Compound & Space group & System & Method & Volume [Å³ per atom] \\
\hline
BAlAsSb & Pmm2, No. 25 & [010] axis strained uniaxially by +1.5% & PBEsol+D3(BJ) & 20.2 \\
Zn4Te2SSe & Amm2, No. 38 & at 4 GPa & PET-OMat-S+D3(BJ) (machine-learned potential) & 23.0 \\
PdPt & P-3m1, No. 164 & - & r²SCAN & 15.2 \\
Sn2InTaO6 & P4/mmm, No. 123 & - & DFT-LDA & 13.3 \\
CeAlSn & I41md, No. 109 & biaxial ε_∥ = -0.8%, (001) plane & GGA-PBEsol & 24.6 \\
NiPd2Zn & P4/mmm & - & revPBE & 14.0 \\
Ni2AgSn2 & P3m1, No. 156 & - & SevenNet-l3i5 (machine-learned potential) & 17.4 \\
GaAl2N3 & C222 & +3% biaxial strain in the (100) plane & PET-OMat-S (machine-learned potential) & 11.3 \\